Simulation summary

* ScAlTiO$_5$ [Cmc2$_1$, No. 36], substitutional sulfur impurity at the oxygen site (site 4 of 5), 1 out of 30: HSE calculated largest spacing between adjacent energy levels near the Fermi level 3.913 eV, calculated electronic gap between occupied and empty levels 3.913 eV
* Cd$_3$Hg$_2$STe$_4$ [R3m, No. 160], (11-20) facet, t$_{film}$ = 6.8 Å: r²SCAN surface energy γ 0.23 J m-2
* TaTe3 [P21/m], sheet, 1 layer: rVV10 calculated band gap 0.00 eV
* CsCl-type LaAg: r²SCAN+SOC heat of formation -0.26 eV atom⁻¹
* Np [P4/nmm, No. 129], (100) facet, t$_{film}$ = 6.8 Å: MS-B86bl DOS near E$_F$ (about ±0.2 eV) 3.166 states/eV per atom
* VIr$_3$ [P6$_3$/mmc, No. 194]: GGA-PBEsol DOS near E$_F$ (about ±0.2 eV) 0.397 states/eV per atom
* CaLaCo$_4$P$_4$ [P4/mmm, No. 123], (101) facet, t$_{film}$ = 7.1 Å: vdW-DF-C09 DOS near E$_F$ (about ±0.2 eV) 0.499 states/eV per atom, maximum local spin moment 0.001 μB
* Hf$_3$NbAg$_4$Ge$_8$ [I4mm, No. 107]: r²SCAN average volume per atom 17.5 A^3/atom
* Sc$_2$Te [C2/m, No. 12], (100) facet, t$_{film}$ = 15.0 Å: PET-MAD-S 1.6 (machine-learned potential) surface energy γ 0.59 J m-2
* Pb$_2$CdTe$_3$ [Immm, No. 71], (001) facet, t$_{film}$ = 13.2 Å: GGA-PBEsol ionization energy 4.43 eV
* Y$_2$NiSi$_2$ [C2/m, No. 12]: SevenNet-l3i5 (machine-learned potential) lowest zone-centre optic mode frequency (negative when imaginary) 77.27 cm^-1
* Sr$_4$Zn$_3$Si [Pmm2, No. 25], neutral missing zinc atom (site 2 of 3), pure-element reservoirs, 32-atom supercell: r²SCAN+rVV10 (remark: doubtful: it includes the strain energy of another functional's geometry) defect formation enthalpy ΔH$_f$ 1.05 eV
* CaPt$_3$B [P-6m2, No. 187], substitutional carbon impurity at the boron site, 1 out of 6: vdW-DF3-opt2 (remark: doubtful: it includes the strain energy of another functional's geometry) energy of substitution 2.84 eV
* YZr4N4 [I4/m], (001) surface, 6.8 Å film: WC (remark: doubtful: it includes the strain energy of another functional's geometry) surface energy γ 1.69 J m-2
* KZnSb [P-6m2], Li substituting for Zn, 1 in 8: HSE calculated electronic gap between occupied and empty levels 0.000 eV
* Hf3Zr4N7 [R3], S substituting for N (site 2 of 3), 1 in 14: r²SCAN+rVV10 DOS near E$_F$ (about ±0.4 eV) 0.328 states/eV per atom
* La$_2$Pd$_3$Zn$_6$ [P-62m, No. 189], (10-10) facet, t$_{film}$ = 13.2 Å: r²SCAN work function 3.56 eV
* Na$_2$NiH$_4$ [I4/mmm, No. 139], substitutional palladium impurity at the nickel site, 1 out of 9: vdW-DF-cx (remark: doubtful: it includes the strain energy of another functional's geometry) energy of substitution -0.37 eV
* HfTaSi, (100) surface slab, around 11 Å in thickness, indices relative to the ordered structure's axes, outermost Ta exchanged for Mo: GGA-PBEsol DOS near E$_F$ (about ±0.2 eV) 0.662 states/eV per atom
* Ca$_2$Ag$_5$Zn$_2$ [P4/mmm, No. 123], neutral missing silver atom (next to 2 Zn), pure-element reservoirs, 36-atom supercell: WC (remark: doubtful: it includes the strain energy of another functional's geometry) defect formation enthalpy ΔH$_f$ 0.84 eV
* BiSbTe$_2$Se, nanosheet: GGA-PBEsol ionization energy 5.29 eV
* Ir5Co4 [I4/mmm], (110) surface, 11.0 Å film: GGA-PBEsol (remark: not the ground state) DOS near E$_F$ (about ±0.2 eV) 1.609 states/eV per atom, spin polarisation near the Fermi level -9.77 %, maximum local spin moment 1.273 μB
* Cd$_2$OS [P3m1, No. 156], neutral missing cadmium atom (next to 3 O and 1 S), pure-element reservoirs, 36-atom supercell: MACE-MPA-0 (machine-learned potential) defect formation enthalpy ΔH$_f$ 2.45 eV
* SnSi$_7$Ge$_8$ [Amm2, No. 38], neutral tin on the silicon site (site 2 of 4), cell size N$_{atoms}$ = 32: HSE calculated largest spacing between adjacent energy levels near the Fermi level 0.935 eV, calculated electronic gap between occupied and empty levels 0.935 eV